RuIn3 (P42/mnm) / DFT-r2SCAN / volumetric mass density 8.22 g cm⁻³ / decomposition energy (negative if stable) -242 meV per atom / E_coh 3.61 eV/atom
VCo2B4 (Immm, #71) / r²SCAN+rVV10 / volumetric mass density 6.58 g cm⁻³ / decomposition energy (negative if stable) -4 meV per atom / E_coh 6.26 eV/atom / electronic density of states at the Fermi level N(EF) 0.30 per eV per atom
AlHf4N3 (Pm-3m, #221) / DFT-r2SCAN / volumetric mass density 11.95 g cm⁻³ / decomposition energy (negative if stable) 662 meV per atom / E_coh 6.33 eV/atom / electronic density of states at the Fermi level N(EF) 0.31 per eV per atom
BaZnF4 (Cmc21, #36) / DFT-r2SCAN / volumetric mass density 5.21 g cm⁻³ / decomposition energy (negative if stable) 2 meV per atom / E_coh 4.58 eV/atom
Li5Fe3O8 (Cmc21, #36) / r²SCAN+U / volumetric mass density 3.92 g cm⁻³ / decomposition energy (negative if stable) 62 meV per atom
MgTiF6 (R-3, #148) / SCAN / volumetric mass density 3.00 g cm⁻³
KMgBO3 (P213, #198) / DFT-r2SCAN / volumetric mass density 2.57 g cm⁻³ / decomposition energy (negative if stable) 1 meV per atom / E_coh 5.51 eV/atom [lab value: density = 2.543 g/cm³ (powder, X-ray density, X-ray diffraction)]
CuZn2V2O8 (P-1) / r²SCAN+U+rVV10 / volumetric mass density 4.55 g cm⁻³